Simulation summary

At the LDA level, Ge (space group Cmcm) shows a DOS within ~0.4 eV of EF of 0.073 states/eV per atom and a highest phonon frequency at q = 0 for the cell used in the calculation of 295.4 cm-1. At the r²SCAN level, Ti7MnGe4 (space group C2/m) (+0.8% biaxial strain in the (001) plane) shows a DOS within ~0.4 eV of EF of 0.701 states/eV per atom, a strain energy of 2.192 meV atom⁻¹ and a mean in-plane stress (negative in compression) of 2.719 GPa. At the GGA-PBEsol level, Fe6Al3VSi2 (iron aluminum vanadium silicide) (space group Cmmm) (+0.8% [001] uniaxial strain) shows a DOS within ~0.4 eV of EF of 0.748 states/eV per atom, a strain energy of 0.632 meV atom⁻¹ and a uniaxial stress (tension positive) of 2.328 GPa. At the LDA level, TaCu3 intermetallic (space group P4/mmm) (fixed FeCu3 cell) shows a DOS within ~0.4 eV of EF of 1.303 states/eV per atom. At the SCAN level, ordered Hf0.25Zr1.75Si (space group Amm2) shows a DOS within ~0.4 eV of EF of 0.504 states/eV per atom. At the GGA-PBEsol level, Rh3Cu6In2Sn (space group C2/m) shows a DOS within ~0.4 eV of EF of 0.304 states/eV per atom, a Hill shear modulus of 69.90 GPa, an aggregate Young's modulus Y (VRH) of 184.1 GPa, a highest phonon frequency at q = 0 for the cell used in the calculation of 240.6 cm-1, a ΔE_mix vs. P4/mmm RhCu2In and P4/mmm RhCu2Sn of -8.819 meV atom⁻¹ and a polycrystalline Poisson's ratio ν (Hill average) of 0.317. According to HSE06+D3(BJ), ReMo2S5Te (space group Cm) has a DOS within ~0.4 eV of EF of 0.341 states/eV per atom and a highest phonon frequency at q = 0 for the cell used in the calculation of 437.2 cm-1. At the r²SCAN level, Pt2ZnAl intermetallic (space group P4/mmm) shows a DOS within ~0.4 eV of EF of 0.226 states/eV per atom. According to r²SCAN, A15 Nb3Pt (space group Pm-3n) has a DOS within ~0.4 eV of EF of 1.054 states/eV per atom. At the AM05 level, Ti2Cd (space group Fmmm) shows a DOS within ~0.4 eV of EF of 0.785 states/eV per atom. According to rVV10, Ta2NbTiS8 (tantalum niobium titanium sulfide) (space group Pmm2) has a DOS within ~0.4 eV of EF of 0.581 states/eV per atom, a spin polarization near the Fermi level of 10.48 %, a Hill shear modulus of 23.07 GPa, an aggregate Young's modulus Y (VRH) of 60.08 GPa, a maximum site-projected spin moment of 0.312 μ_B and a polycrystalline Poisson's ratio ν (Hill average) of 0.302. According to optB86b-vdW, Mg6Ti2NbPb3 intermetallic (space group C2/m) has a DOS within ~0.4 eV of EF of 0.713 states/eV per atom. At the vdW-DF2 level, WC-type tungsten mononitride shows a DOS within ~0.4 eV of EF of 0.609 states/eV per atom. At the GGA-PBEsol level, ZrTiNbAu intermetallic (space group Cmm2) shows a DOS within ~0.4 eV of EF of 1.031 states/eV per atom and a highest phonon frequency at q = 0 for the cell used in the calculation of 251.9 cm-1. According to GGA-PBEsol, VTaO4 (space group F222) (remark: not the ground state) has a DOS within ~0.4 eV of EF of 0.591 states/eV per atom, a highest phonon frequency at q = 0 for the cell used in the calculation of 862.2 cm-1 and a maximum site-projected spin moment of 1.312 μ_B. According to PBEsol+SOC, Mn2GaSi (manganese gallium silicide) (space group Cmmm) has a DOS within ~0.4 eV of EF of 0.676 states/eV per atom, a maximum site-projected spin moment of 1.959 μ_B and a maximum magnitude of the site-projected orbital moment of 0.021 μ_B. At the r2SCAN+rVV10 level, Sc6Tl2InS3 (scandium thallium indium sulfide) (space group C2/m) shows a DOS within ~0.4 eV of EF of 0.468 states/eV per atom. At the GGA-PBEsol level, Sc6SbAs3Se2 (space group C2) shows a DOS within ~0.4 eV of EF of 0.353 states/eV per atom, a Hill shear modulus of 55.99 GPa, an aggregate Young's modulus Y (VRH) of 138.3 GPa, a polycrystalline Poisson's ratio ν (Hill average) of 0.235, a polycrystalline longitudinal elastic wave velocity vl of 5.567 km/s and a vt (polycrystal) of 3.275 km/s. According to WC, Mn2FePb intermetallic (space group P4/mmm) has a DOS within ~0.4 eV of EF of 0.919 states/eV per atom, a spin polarization near the Fermi level of -20.21 % and a maximum site-projected spin moment of 2.748 μ_B. According to SOGGA11, YZn3Sb3 (yttrium zinc antimonide) (space group P6_3/mmc) has a DOS within ~0.4 eV of EF of 0.144 states/eV per atom. According to LDA, moncheite (platinum ditelluride) has a DOS within ~0.4 eV of EF of 0.401 states/eV per atom. According to LDA, Cr2Ru intermetallic (space group Fd-3m) has a DOS within ~0.4 eV of EF of 0.826 states/eV per atom. At the GGA-PBEsol level, Nb5Co intermetallic (space group P2/m) shows a DOS within ~0.4 eV of EF of 0.990 states/eV per atom and a highest phonon frequency at q = 0 for the cell used in the calculation of 256.8 cm-1. At the LDA level, BaTaO3 (barium tantalum oxide) (space group P4/mmm) shows a DOS within ~0.4 eV of EF of 0.222 states/eV per atom.